## Mg2Zn2SSe3 (P3m1, No. 156)
PBEsol+D3(BJ) results
remark: doubtful: it includes the strain energy of another functional's geometry
formation energy: -0.91 eV/atom

## Ca2MgY3Te3Se3 (Cm, No. 8)
GGA-PBEsol results
formation energy: -1.56 eV/atom

## BaTiO3 (P21/m)
GGA-PBEsol results
formation energy: -3.18 eV/atom
measured: BaTiO3 (P4mm): formation enthalpy = -1659.8 kJ/mol (298 K)

## Rb2PdF2Br2 (Pmm2, No. 25)
r²SCAN results
formation energy: -1.90 eV/atom

## europium indium oxide Eu3InO (Pm-3m, No. 221)
GGA-PBEsol results
formation energy: -1.46 eV/atom

## wurtzite HgTe (P63mc)
GGA-PBEsol results
formation energy: -0.14 eV/atom
measured: HgTe (F-43m): formation enthalpy = -7.6 kcal/mol (298 K)

## NiAsS (Pmn21, No. 31)
SevenNet-l3i5 (machine-learned potential) results
formation energy: -0.35 eV/atom

## Ta3Be2 (P4/mbm)
GGA-PBEsol results
formation energy: -0.16 eV/atom